{"formula": "a parallel bilayer of Sb2Te3 in AbCaB AbCaB stacking", "case": "sites lettered from the bottom, anions in capitals", "xc": "DFT (LDA)", "remark": "not checked against measurements", "VBM relative to the vacuum level above [eV]": -4.845, "conduction band minimum relative to the top vacuum level [eV]": -4.458}
{"formula": "bilayer of ZrSSe (Se-Zr-S from the bottom) on HfSe2 in AbC BaC stacking", "case": "stacking listed bottom to top, anions in uppercase, layers strained to a common in-plane lattice constant", "xc": "r²SCAN+rVV10", "remark": "not checked against measurements", "valence-band maximum (VBM) at Γ vs. vacuum above the slab [eV]": -5.900, "layer 1 contribution to the VBM (layers counted from the bottom) [%]": 99, "layer 2 contribution to the VBM (layers counted from the bottom) [%]": 1, "CBM at M vs. vacuum (top surface) [eV]": -5.132, "CBM weight on layer 1 from the bottom [%]": 0.00, "CBM weight on layer 2 from the bottom [%]": 100}
{"formula": "bilayer of CdI2-type ZnBr2 on HfSe2 in parallel AbC AbC stacking (sites lettered from the bottom)", "case": "stacking listed bottom to top, anions in uppercase, layers strained to a common in-plane lattice constant", "xc": "rev-vdW-DF2", "remark": "not checked against measurements", "VBM relative to the vacuum level above [eV]": -5.588, "conduction band minimum relative to the top vacuum level [eV]": -5.083}
{"formula": "P-stacked heterobilayer of GaSe-structured AlS over HfS2 with the AbC AbbA stacking sequence", "case": "stacking listed bottom to top, anions in uppercase, layers strained to a common in-plane lattice constant", "xc": "rev-vdW-DF2 with spin-orbit coupling", "remark": "not checked against measurements", "valence band maximum with respect to the top-side vacuum level, at 0.27 of the Γ→K distance [eV]": -6.279, "layer 1 contribution to the VBM (layers counted from the bottom) [%]": 20, "layer 2 contribution to the VBM (layers counted from the bottom) [%]": 80, "CBM at M vs. vacuum (top surface) [eV]": -5.311, "CBM weight on layer 1 from the bottom [%]": 99, "CBM weight on layer 2 from the bottom [%]": 1}
{"formula": "monolayer α-In2Se3-type Al2SeTe2 whose planes run Se, Al, Te, Al, Te from the bottom", "case": "geometry optimized from a polar guess, CN 4 metal at the bottom and CN 6 metal at the top", "xc": "r²SCAN+rVV10", "remark": "not checked against measurements; another form is lower than the polar one", "valence-band maximum (VBM) aligned to the vacuum above the slab (at a fraction 0.22 of the Γ→M line) [eV]": -5.545, "CBM at Γ vs. vacuum (top surface) [eV]": -5.002}
{"formula": "bilayer van der Waals heterostructure of MgBr2 on GaSe with parallel AbbA CaB stacking", "case": "stacking listed bottom to top, anions in uppercase, layers strained to a common in-plane lattice constant", "xc": "optB86b-vdW", "remark": "not checked against measurements", "VBM relative to the vacuum level above [eV]": -5.791, "conduction band minimum relative to the top vacuum level [eV]": -3.957}
{"formula": "parallel-stacked MgCl2 (top)/PtS2 (bottom) bilayer in the AbC AbC configuration", "case": "stacking listed bottom to top, anions in uppercase, layers strained to a common in-plane lattice constant", "xc": "optB86b-vdW", "remark": "not checked against measurements", "VBM relative to the vacuum level above [eV]": -6.279, "conduction band minimum relative to the top vacuum level [eV]": -4.548}
{"formula": "bilayer of PtSSe (S-Pt-Se from the bottom) on PtSe2 in AbC AcB stacking", "case": "stacking listed bottom to top, anions in uppercase, layers strained to a common in-plane lattice constant", "xc": "optB86b-vdW", "remark": "not checked against measurements", "VBM relative to the vacuum level above [eV]": -4.905, "conduction band minimum relative to the top vacuum level [eV]": -4.389}
{"formula": "two-layer SnSSe-on-GaSe stack in AbbA CbA order, Se-Sn-S from the bottom within SnSSe", "case": "stacking listed bottom to top, anions in uppercase, layers strained to a common in-plane lattice constant", "xc": "optB86b-vdW", "remark": "not checked against measurements", "VBM relative to the vacuum level above [eV]": -6.234, "conduction band minimum relative to the top vacuum level [eV]": -5.600}
{"formula": "α-In2Se3-type AlInSSe2 monolayer, atomic planes Se/Al/S/In/Se from bottom to top", "case": "reversed form, fourfold metal above, in the cell of the polar form with fourfold metal below", "xc": "DFT (r2SCAN)", "remark": "not checked against measurements", "VBM relative to the vacuum level above [eV]": -5.393, "conduction band minimum relative to the top vacuum level [eV]": -3.543}
{"formula": "bilayer of GaSe-type GaInS2 (S-Ga-In-S from the bottom) on ZrS2 in AbC AbbA stacking", "case": "stacking listed bottom to top, anions in uppercase, layers strained to a common in-plane lattice constant", "xc": "r²SCAN+rVV10", "remark": "not checked against measurements", "valence band maximum with respect to the top-side vacuum level, at 0.21 of the Γ→K distance [eV]": -6.757, "layer 1 contribution to the VBM (layers counted from the bottom) [%]": 13, "layer 2 contribution to the VBM (layers counted from the bottom) [%]": 87, "CBM at M vs. vacuum (top surface) [eV]": -5.678, "CBM weight on layer 1 from the bottom [%]": 99, "CBM weight on layer 2 from the bottom [%]": 1}
{"formula": "two-layer GaS in parallel orientation (lower layer AbbA, upper layer BccB)", "case": "with +4% biaxial strain applied, stacking notation starts at the bottom, capitals mark anions", "xc": "r²SCAN+rVV10", "remark": "not checked against measurements", "valence-band maximum (VBM) aligned to the vacuum above the slab (at a fraction 0.17 of the Γ→M line) [eV]": -5.997, "layer 1 contribution to the VBM (layers counted from the bottom) [%]": 51, "layer 2 contribution to the VBM (layers counted from the bottom) [%]": 49, "CBM at Γ vs. vacuum (top surface) [eV]": -4.244, "CBM weight on layer 1 from the bottom [%]": 48, "CBM weight on layer 2 from the bottom [%]": 52}
{"formula": "bilayer of H-WSeTe (Se-W-Te from the bottom) on H-WSeTe (Te-W-Se from the bottom) in AbA BcB stacking", "case": "stacking notation starts at the bottom, capitals mark anions", "xc": "rev-vdW-DF2", "remark": "not checked against measurements", "VBM relative to the vacuum level above [eV]": -4.360, "conduction band minimum relative to the top vacuum level [eV]": -3.547}
{"formula": "a bilayer of GaSe-type Ga2SSe (Se-Ga-Ga-S from the bottom) on GaSe in AbbA BaaB stacking", "case": "sites lettered from the bottom, anions in capitals, strained to a common lattice", "xc": "optB86b-vdW", "remark": "not checked against measurements", "VBM relative to the vacuum level above [eV]": -5.970, "conduction band minimum relative to the top vacuum level [eV]": -4.395}
{"formula": "bilayer of GaSe-type GaInS2 (S-In-Ga-S from the bottom) on PtSe2 in AbC AbbA stacking", "case": "stacking listed bottom to top, anions in uppercase, layers strained to a common in-plane lattice constant", "xc": "rev-vdW-DF2", "remark": "not checked against measurements", "VBM relative to the vacuum level above [eV]": -5.365, "conduction band minimum relative to the top vacuum level [eV]": -4.373}
{"formula": "ZnCl2 (CdI2 type) on HfS2 as a parallel bilayer in the laterally shifted AbC BcA stacking", "case": "stacking listed bottom to top, anions in uppercase, layers strained to a common in-plane lattice constant", "xc": "optB86b-vdW", "remark": "not checked against measurements", "VBM relative to the vacuum level above [eV]": -6.362, "conduction band minimum relative to the top vacuum level [eV]": -5.289}